Task: estimate the mTASK result for C2H6Zn (P2_1/c) (external pressure of 2 GPa) (remark: doubtful).
Answer: directional harmonic mean hole mass ⟨1/m_h*⟩⁻¹ 2.180 m₀

Q: What does EAM (force field) give for FeCo8 (I4/mmm) (-2% [110] uniaxial strain)?
A: The E_strained − E_unstrained is 0.631 meV per atom and the uniaxial tensile stress (negative in compression) is -1.003 GPa.

Task: estimate the N12 result for Mo2Ir (Cmcm) (remark: doubtful: it includes the strain energy of another functional's geometry).
Answer: ΔE_f -0.08 eV per atom

Q: What does LDA give for Ca4AsSe2Cl (I4/mmm) (remark: doubtful)?
A: The directional harmonic mean hole mass ⟨1/m_h*⟩⁻¹ is 0.460 m₀.

Task: estimate the LDA result for Ti2Mo3 (R-3m) (lattice parameters set to V2Mo3 values).
Answer: density of electronic states g(E) within roughly 0.2 eV on either side of the Fermi level 0.825 states/eV per atom

Task: estimate the HSE06 result for CaRh3Sn2 (P6/mmm).
Answer: V/N 19.7 Å3/atom

Q: What does HSE06 give for CeNiSi (P6_3/mmc) (lattice parameters set to CeNiGe values)?
A: The E_onset (α = 10 μm⁻¹) is 0.678 eV, the spectral reflectance at 589 nm is 61.94 %, the refractive index at 589 nm is 3.115, the Im(ñ) at 589 nm is 3.975, the refractive index at 193 nm is 1.845 and the Im(ñ) at 193 nm is 2.230.

Task: estimate the PET-OMat-S (machine-learned potential) result for SrAg5 (F-43m).
Answer: ΔE_f -0.16 eV per atom